Formula & Symmetry & Theory & Remark & Result \\
\hline
monoclinic RaWN3 & C2/m & DFT-r2SCAN & - & E_hull 43 meV/atom; cohesive energy (E_coh) 5.47 eV/atom; density ρ 8.54 g/cm³; formation enthalpy with spin-orbit coupling -0.695 eV/atom \\
RaSiN2 & Cmce & DFT-HSE06 & - & calculated band gap 3.81 eV \\
orthorhombic Ba6MgCu2 & Immm & DFT-r2SCAN & - & ⟨V_Bader⟩(Ba) 41.4 Å^3; ⟨V_Bader⟩(Mg) 61.1 Å^3; ⟨V_Bader⟩(Cu) 38.5 Å^3 \\
SrAg2Au4 & I4/mmm & DFT-r2SCAN & - & C11 129 GPa; C12 83.5 GPa; C13 64.4 GPa; C33 164 GPa; C44 17.4 GPa; C66 27.1 GPa \\
orthorhombic Sr2Pd5Ag5 & Pmmm & DFT-r2SCAN & - & optical dielectric constant (real part, 633 nm) -4.1; ε2 at 633 nm 17 \\
tetragonal LiNdOSe & P4/nmm & r2SCAN shifted to the HSE06 gap & 4f levels left out & direct absorption edge (α = 1 μm⁻¹) 4.37 eV; calculated absorption onset relative to the band gap 0.80 eV; direct absorption edge (α = 10 μm⁻¹) 4.58 eV; direct optical absorption coefficient α at λ = 589 nm 0.00 per μm; ideal solar conversion efficiency of a 0.5 micron thick PV cell without phonon-assisted absorption 0.0 % \\
orthorhombic ZrTiCo & Imma & DFT-r2SCAN & - & intraband plasma frequency 3.20 eV; root-mean-square Fermi velocity 3.03 ×10⁵ m/s; ρ0λ product 15.2 ×10⁻¹⁶ Ω m²; minimum plasma energy ħω_p 3.12 eV; maximum plasma energy ħω_p 3.34 eV; product of bulk resistivity and mean free path (ρ0λ) along the optimal axis 13.6 ×10⁻¹⁶ Ω m² \\
rhombohedral Sc4RuRh2Sn & R-3m & DFT-r2SCAN & - & number of 3d electrons per scandium atom in filled states 1.8; barycentre of the filled part of the Sc 3d band referenced to the Fermi energy -2.31 eV; number of 4d electrons per ruthenium atom in filled states 7.6; barycentre of the filled part of the Ru 4d band referenced to the Fermi energy -2.20 eV; number of 4d electrons per rhodium atom in filled states 8.4; barycentre of the filled part of the Rh 4d band referenced to the Fermi energy -2.69 eV \\
tetragonal V4GaAl4 & I4/mmm & DFT-r2SCAN & - & imaginary part of the interband dielectric function at 0.5 eV 28; imaginary part of the interband dielectric function at 0.75 eV 26; imaginary part of the interband dielectric function at 1 eV 25; imaginary part of the interband dielectric function at 1.25 eV 22; imaginary part of the interband dielectric function at 1.5 eV 26; imaginary part of the interband dielectric function at 2 eV 25 \\
Nb3SeI3Br4 & P3m1 & r2SCAN+rVV10 & - & formation energy per atom -0.97 eV/atom \\
half-Heusler HfIrBi & - & DFT-r2SCAN & - & electronic density of states at the Fermi level N(EF) 0.005 per eV per atom \\
monoclinic PtAu2Zn8 & C2/m & DFT-r2SCAN & - & imaginary part of the interband dielectric function at 0.5 eV 87; imaginary part of the interband dielectric function at 0.75 eV 56; imaginary part of the interband dielectric function at 1 eV 35; imaginary part of the interband dielectric function at 1.25 eV 25; imaginary part of the interband dielectric function at 1.5 eV 18; imaginary part of the interband dielectric function at 2 eV 13 \\